We ran LAK on r2SCAN geometries on an O atom (bonded to 2 Ga; 3.03 Å from the defect) at an O vacancy holding two H (charge 0; as two H on metals; the missing O was bonded to 2 Ga and 1 Zn; nearest metals Ga at 2.0 Å, Zn at 2.0 Å, Ga at 2.3 Å, Ga at 3.2 Å and Ga at 3.2 Å) in amorphous Ga-Zn oxide (Ga:Zn = 2:1) (remark: such values missed their lab check; a learned potential made the glass) and found that its quadrupole coupling C_Q of ¹⁷O is -5.14 MHz.

When an O atom (bonded to 2 Ga and 1 Zn; 1.61 Å from the defect) at interstitial H (charge +1; as a hydroxyl; nearest metals Ga at 2.3 Å, Zn at 2.4 Å, Zn at 2.5 Å, Ga at 2.7 Å and Ga at 2.8 Å) in amorphous Ga-Zn oxide (Ga:Zn = 1:1) is calculated with LAK on r2SCAN geometries (remark: such values missed their lab check; a learned potential made the glass), the quadrupole coupling C_Q of ¹⁷O is 2.80 MHz.

We ran LAK on r2SCAN geometries on an O atom (bonded to 1 In and 2 Ga; 2.43 Å from the defect) at interstitial H (charge -1; as a hydroxyl; nearest metals Ga at 2.3 Å, Ga at 2.5 Å, Ga at 2.6 Å, Ga at 2.7 Å and Ga at 2.9 Å) in amorphous InGaO_x (In/Ga = 1/5) (remark: such values missed their lab check; a learned potential made the glass; metals trap two of the electrons, and in HSE06 such forms are almost never as stable as charge +1; includes a lasting rearrangement of the glass) and found that its quadrupole coupling C_Q of ¹⁷O is 4.34 MHz.

When an O atom (bonded to 3 In and 1 Zn; 3.59 Å from the defect) at an O vacancy (charge +2; the missing O was bonded to 3 In; nearest metals In at 2.0 Å, In at 2.5 Å, In at 3.4 Å, In at 3.5 Å and In at 3.7 Å) in amorphous InZnO_x (In/Zn = 2/1) is calculated with HSE06 on r2SCAN geometries (remark: such values missed their lab check; a learned potential made the glass), the quadrupole coupling C_Q of ¹⁷O is 2.40 MHz.

We ran r2SCAN meta-GGA on an O atom (bonded to 1 In, 1 Ga and 1 Zn; 3.42 Å from the defect) at an O vacancy holding one H (charge -1; as H on metal; the missing O was bonded to 2 Ga and 1 Zn; nearest metals Ga at 1.5 Å, Ga at 1.7 Å, Zn at 2.3 Å, Ga at 3.2 Å and Ga at 3.3 Å) in amorphous In-Ga-Zn oxide (In:Ga:Zn = 1:3:2) (remark: such values missed their lab check; a learned potential made the glass; metals trap two of the electrons, and in HSE06 such forms are almost never as stable as charge +1; the sign means little, as η is near 1) and found that its quadrupole coupling C_Q of ¹⁷O is 4.80 MHz and its field-gradient asymmetry η is 0.94.

We ran r2SCAN meta-GGA on an O atom (bonded to 1 In and 2 Ga; 3.31 Å from the defect) at an O vacancy (charge +2; the missing O was bonded to 2 In and 2 Ga; nearest metals Ga at 2.2 Å, In at 2.4 Å, In at 2.5 Å, Ga at 3.0 Å and Ga at 3.3 Å) in amorphous In-Ga-Zn oxide (In:Ga:Zn = 2:3:1) (remark: such values missed their lab check; a learned potential made the glass) and found that its quadrupole coupling C_Q of ¹⁷O is 5.71 MHz and its field-gradient asymmetry η is 0.39.

We ran HSE06 on r2SCAN geometries on an O atom (bonded to 3 Ga; 2.72 Å from the defect) at an O vacancy (charge 0; the missing O was bonded to 3 Ga; nearest metals Ga at 1.5 Å, Ga at 1.7 Å, Ga at 2.9 Å, Ga at 3.0 Å and Zn at 3.5 Å) in amorphous Ga-Zn oxide (Ga:Zn = 5:1) (remark: such values missed their lab check; a learned potential made the glass) and found that its quadrupole coupling C_Q of ¹⁷O is 6.48 MHz.

When an O atom (bonded to 2 In and 1 Ga at 1.84 to 2.10 Å) in amorphous In-Ga oxide (In:Ga = 2:1) (defect-free, quenched sample 4) is calculated with LAK on r2SCAN geometries (remark: such values missed their lab check; a learned potential made the glass), the quadrupole coupling C_Q of ¹⁷O is 5.63 MHz.

When an O atom (bonded to 3 Zn; to 4 Zn without the defect; 2.99 Å from the defect) at an O vacancy holding one H (charge -1; as H on metal; the missing O was bonded to 4 Zn; nearest metals Zn at 1.9 Å, Zn at 1.9 Å, Zn at 2.0 Å, Zn at 2.5 Å and In at 3.0 Å) in amorphous InZnO_x (In/Zn = 1/5) is calculated with HSE06 on r2SCAN geometries (remark: such values missed their lab check; a learned potential made the glass; it may ionize in a larger cell; metals trap two of the electrons, and in HSE06 such forms are almost never as stable as charge +1), the quadrupole coupling C_Q of ¹⁷O is 2.03 MHz.

We ran r2SCAN meta-GGA on an O atom (bonded to 1 In, 1 Ga and 1 Zn; 3.42 Å from the defect) at interstitial H (charge -1; as a hydroxyl; nearest metals Ga at 2.4 Å, Zn at 2.4 Å, In at 2.5 Å, In at 2.8 Å and Ga at 3.3 Å) in InGaZnO4 (amorphous, quench rate = 3 K/ps) (remark: such values missed their lab check; a learned potential made the glass; it may ionize in a larger cell; metals trap two of the electrons, and in HSE06 such forms are almost never as stable as charge +1; includes a lasting rearrangement of the glass) and found that its quadrupole coupling C_Q of ¹⁷O is 5.22 MHz and its field-gradient asymmetry η is 0.25.

We ran LAK on r2SCAN geometries on an O atom (bonded to 4 Zn at 1.84 to 2.09 Å) in amorphous GaZnO_x (Ga/Zn = 1/5) (defect-free, quenched sample 5) (remark: such values missed their lab check; a learned potential made the glass) and found that its quadrupole coupling C_Q of ¹⁷O is 0.91 MHz.

We ran r2SCAN meta-GGA on an O atom (bonded to 1 In and 2 Ga; 1.80 Å from the defect) at interstitial H (charge +1; as a hydroxyl; nearest metals Ga at 2.6 Å, Ga at 2.6 Å, Ga at 2.7 Å, Ga at 3.1 Å and In at 3.3 Å) in amorphous InGaO_x (In/Ga = 1/2) (remark: such values missed their lab check; a learned potential made the glass; includes a lasting rearrangement of the glass) and found that its quadrupole coupling C_Q of ¹⁷O is -3.95 MHz and its field-gradient asymmetry η is 0.52.

When an O atom (bonded to 1 In, 1 Ga and 1 Zn at 1.82 to 2.12 Å) in amorphous In-Ga-Zn oxide (In:Ga:Zn = 1:4:1) (defect-free, quenched sample 6) is calculated with r2SCAN with semicore states (remark: such values missed their lab check; a learned potential made the glass; the sign means little, as η is near 1), the quadrupole coupling C_Q of ¹⁷O is -4.36 MHz.

We ran r2SCAN meta-GGA on an O atom (bonded to 2 Ga and 2 Zn; 3.39 Å from the defect) at an O vacancy (charge 0; the missing O was bonded to 2 Ga and 1 Zn; nearest metals Ga at 1.6 Å, Ga at 1.9 Å, Zn at 2.6 Å, Ga at 3.0 Å and Ga at 3.1 Å) in amorphous In-Ga-Zn-O (In:Ga:Zn = 1:2:1) (remark: such values missed their lab check; a learned potential made the glass) and found that its quadrupole coupling C_Q of ¹⁷O is -3.71 MHz and its field-gradient asymmetry η is 0.31.

We ran LAK on r2SCAN geometries on an O atom (bonded to 2 In and 2 Zn at 2.00 to 2.24 Å) in amorphous InZnO_x (In/Zn = 1/1) (defect-free, quenched sample 6) (remark: such values missed their lab check; a learned potential made the glass; the sign means little, as η is near 1) and found that its quadrupole coupling C_Q of ¹⁷O is -2.12 MHz.

When an O atom (bonded to 3 Ga; 2.49 Å from the defect) at interstitial H (charge -1; as H on metal; nearest metals Ga at 1.7 Å, In at 1.9 Å, Ga at 2.9 Å, Ga at 3.0 Å and In at 3.5 Å) in amorphous InGaO_x (In/Ga = 1/1) is calculated with r2SCAN meta-GGA (remark: such values missed their lab check; a learned potential made the glass; usually not the lowest form at this charge), the quadrupole coupling C_Q of ¹⁷O is 4.85 MHz and the field-gradient asymmetry η is 0.46.

When an O atom (bonded to 1 In and 2 Zn at 1.87 to 2.01 Å) in amorphous In-Ga-Zn-O (In:Ga:Zn = 2:1:2) (defect-free, quenched sample 7) is calculated with r2SCAN with semicore states (remark: such values missed their lab check; a learned potential made the glass), the quadrupole coupling C_Q of ¹⁷O is 5.00 MHz.

We ran LAK on r2SCAN geometries on an O atom (bonded to 1 Ga and 3 Zn at 1.84 to 2.30 Å) in amorphous GaZnO_x (Ga/Zn = 1/2) (defect-free, quenched sample 3) (remark: such values missed their lab check; a learned potential made the glass) and found that its quadrupole coupling C_Q of ¹⁷O is 3.17 MHz.

We ran r2SCAN meta-GGA on an O atom (bonded to 3 Ga; 3.63 Å from the defect) (the higher in coupling of 2 such) at an O vacancy (charge +2; the missing O was bonded to 3 Ga; nearest metals Ga at 1.7 Å, Ga at 2.1 Å, Ga at 2.8 Å, Ga at 3.1 Å and Ga at 3.6 Å) in amorphous Ga2O3 (remark: such values missed their lab check; a learned potential made the glass; includes a lasting rearrangement of the glass) and found that its quadrupole coupling C_Q of ¹⁷O is 6.39 MHz and its field-gradient asymmetry η is 0.21.

We ran LAK on r2SCAN geometries on an O atom (bonded to 3 In and 2 Zn; 2.87 Å from the defect) at an O vacancy (charge 0; the missing O was bonded to 1 In, 1 Ga and 2 Zn; nearest metals Ga at 1.4 Å, Zn at 1.6 Å, Zn at 1.7 Å, In at 2.7 Å and Zn at 3.3 Å) in amorphous In-Ga-Zn-O (In:Ga:Zn = 5:1:6) (remark: such values missed their lab check; a learned potential made the glass) and found that its quadrupole coupling C_Q of ¹⁷O is 2.87 MHz.

We ran LAK on r2SCAN geometries on an O atom (bonded to 2 In and 1 Zn; 2.75 Å from the defect) at interstitial H (charge -1; as H on metal; nearest metals In at 1.9 Å, In at 2.5 Å, In at 2.5 Å, Zn at 2.5 Å and Ga at 2.7 Å) in amorphous In-Ga-Zn-O (In:Ga:Zn = 2:1:3) (remark: such values missed their lab check; a learned potential made the glass; usually not the lowest form at this charge) and found that its quadrupole coupling C_Q of ¹⁷O is 3.72 MHz.

When an O atom (bonded to 3 In and 1 Zn; to 2 In and 2 Zn without the defect; 3.41 Å from the defect) at interstitial H (charge -1; as a hydroxyl; nearest metals Zn at 2.3 Å, Zn at 2.6 Å, In at 2.7 Å, In at 2.7 Å and In at 3.0 Å) in amorphous InZnO_x (In/Zn = 5/1) is calculated with r2SCAN meta-GGA (remark: such values missed their lab check; a learned potential made the glass; it may ionize in a larger cell; metals trap two of the electrons, and in HSE06 such forms are almost never as stable as charge +1; includes a lasting rearrangement of the glass), the quadrupole coupling C_Q of ¹⁷O is 3.54 MHz and the field-gradient asymmetry η is 0.43.

We ran LAK on r2SCAN geometries on an O atom (bonded to 2 In and 2 Zn; 2.58 Å from the defect) at interstitial H (charge -1; as H on metal; nearest metals In at 1.8 Å, In at 2.0 Å, Zn at 2.5 Å, Zn at 2.7 Å and In at 2.9 Å) in amorphous In-Ga-Zn-O (In:Ga:Zn = 5:1:3) (remark: such values missed their lab check; a learned potential made the glass; usually not the lowest form at this charge) and found that its quadrupole coupling C_Q of ¹⁷O is -2.13 MHz.

When an O atom (bonded to 2 In and 1 Ga at 1.92 to 2.17 Å) in amorphous In-Ga-Zn oxide (In:Ga:Zn = 3:1:1) (defect-free, quenched sample 5) is calculated with r2SCAN with semicore states (remark: such values missed their lab check; a learned potential made the glass), the quadrupole coupling C_Q of ¹⁷O is 5.99 MHz.

When an O atom (bonded to 3 In and 1 Zn; to 2 In and 1 Zn without the defect; 3.60 Å from the defect) at an O vacancy holding two H (charge +2; as one H on metal and a hydroxyl; the missing O was bonded to 4 In; nearest metals In at 2.1 Å, In at 2.3 Å, In at 2.5 Å, In at 2.6 Å and Ga at 3.3 Å) in amorphous In-Ga-Zn-O (In:Ga:Zn = 4:1:1) is calculated with r2SCAN meta-GGA (remark: such values missed their lab check; a learned potential made the glass), the quadrupole coupling C_Q of ¹⁷O is 3.60 MHz and the field-gradient asymmetry η is 0.89.

When an O atom (bonded to 1 In and 3 Zn; 3.05 Å from the defect) at an O vacancy holding two H (charge +2; as one H on metal and a hydroxyl; the missing O was bonded to 4 Zn; nearest metals Zn at 1.9 Å, Zn at 1.9 Å, Zn at 2.1 Å, Zn at 3.2 Å and Zn at 3.4 Å) in amorphous In-Zn oxide (In:Zn = 1:3) is calculated with HSE06 on r2SCAN geometries (remark: such values missed their lab check; a learned potential made the glass), the quadrupole coupling C_Q of ¹⁷O is 2.60 MHz.

We ran LAK on r2SCAN geometries on an O atom (bonded to 1 In and 2 Ga; 2.75 Å from the defect) at an O vacancy holding one H (charge +1; as H on metal; the missing O was bonded to 2 In and 2 Ga; nearest metals Ga at 1.8 Å, Ga at 2.1 Å, In at 2.5 Å, In at 2.6 Å and In at 3.6 Å) in amorphous In-Ga-Zn oxide (In:Ga:Zn = 3:2:1) (remark: such values missed their lab check; a learned potential made the glass) and found that its quadrupole coupling C_Q of ¹⁷O is 3.68 MHz.

We ran HSE06 on r2SCAN geometries on an O atom (bonded to 2 In and 2 Zn; 3.35 Å from the defect) at an O vacancy (charge 0; the missing O was bonded to 2 In and 2 Zn; nearest metals In at 1.5 Å, Zn at 1.9 Å, Zn at 2.4 Å, In at 2.5 Å and Zn at 2.9 Å) in amorphous InZnO_x (In/Zn = 1/2) (remark: such values missed their lab check; a learned potential made the glass; includes a lasting rearrangement of the glass) and found that its quadrupole coupling C_Q of ¹⁷O is -1.77 MHz.